According to r2SCAN+rVV10 with HSE06 band edges, nitrogen incorporated on the arsenic sublattice in LaAs₂ (lanthanum diarsenide) [P2₁/c, No. 14] (lattice site 4e (0.46, 0.15, 0.67), growth environment where the defect forms most readily) has a defect formation energy at mid-gap of 2.54 eV.

According to r2SCAN with HSE06 band edges, a sulfur self-interstitial in olivine-type Mg₂SiS₄ (at the defect's most favorable μ limit) has a defect formation energy at mid-gap of 1.60 eV.

According to r2SCAN with HSE06 band edges, antisite hafnium on the copper sublattice in Cu₂HfTe₃ [C2/m, No. 12] (4i, frac. coords. 0.05 0 0.15, growth conditions minimizing the defect's E_form) (remark: further charges may be stable) has a defect formation energy at mid-gap of 2.61 eV.

According to r2SCAN with HSE06 band edges, lanthanum incorporated on the strontium sublattice in Sr₂NbN₃ [C2/c, No. 15] (8f (0.23, 0.12, 0.42), growth conditions giving the lowest defect formation energy) has a defect formation energy at mid-gap of -0.73 eV.

At the r2SCAN with HSE06 band edges level, a magnesium self-interstitial in MgNH (magnesium imide) [P6/m, No. 175] (at the chemical potentials of the host's decomposition phases) shows a defect formation energy at mid-gap of 1.24 eV.

At the r2SCAN with HSE06 band edges level, Se vacancy in chalcopyrite CuInSe2 [I-42d] (in the growth that favours it most) shows a defect formation energy at mid-gap of 1.35 eV.

According to r2SCAN with HSE06 band edges, germanium incorporated on the antimony sublattice in YPtSb (yttrium platinum antimonide) [F4̄3m, No. 216] (at the defect's most favorable μ limit) has a defect formation energy at mid-gap of 0.09 eV.

At the r2SCAN with HSE06 band edges level, germanium incorporated on the phosphorus sublattice in HgPbP₁₄ [Pnma, No. 62] (4c site (0.09, 0.25, 0.39), most favorable growth conditions for this defect) (remark: further charges may be stable) shows a defect formation energy at mid-gap of 0.60 eV.

At the r2SCAN with HSE06 band edges level, Be on Al's site in AgAlO2 [Pna21] (in equilibrium with the phases into which the crystal would decompose) (remark: further charges may be stable) shows a defect formation energy at mid-gap of 1.25 eV.

According to r2SCAN+rVV10 with HSE06 band edges, Te vacancy in CdZnTe2 [Cm] (site 2a at 0.44 0 0.79, in the growth that favours it most) has a defect formation energy at mid-gap of 1.47 eV.

At the r2SCAN with HSE06 band edges level, thulium incorporated on the magnesium sublattice in α-PbO2-type magnesium difluoride (at the defect's most favorable μ limit) (remark: further charges may be stable) shows a defect formation energy at mid-gap of -1.45 eV.

According to r2SCAN with HSE06 band edges, an oxygen monovacancy in Li₂CaGeO₄ (lithium calcium germanate) [I4̄2m, No. 121] (at the defect's most favorable μ limit) (remark: further charges may be stable) has a defect formation energy at mid-gap of 1.05 eV.

According to r2SCAN with HSE06 band edges, Se vacancy in LaSeF [P63/mmc] (in the growth that favours it most) (remark: further charges may be stable) has a defect formation energy at mid-gap of -0.50 eV.

At the r2SCAN+rVV10 with HSE06 band edges level, magnesium incorporated on the gallium sublattice in BaGaAlTe₄ [P4/nbm, No. 125] (at the defect's most favorable μ limit) (remark: further charges may be stable) shows a defect formation energy at mid-gap of 0.53 eV.

According to r2SCAN with HSE06 band edges, carbon incorporated on the nitrogen sublattice in low-pressure magnesium boronitride (lattice site 4e (0, 0, 0.08), growth environment where the defect forms most readily) (remark: further charges may be stable) has a defect formation energy at mid-gap of 1.32 eV.

According to r2SCAN with HSE06 band edges, sulfur incorporated on the fluorine sublattice in SbO₂F [Cc, No. 9] (at the chemical potentials of the host's decomposition phases) (remark: further charges may be stable) has a defect formation energy at mid-gap of 5.61 eV.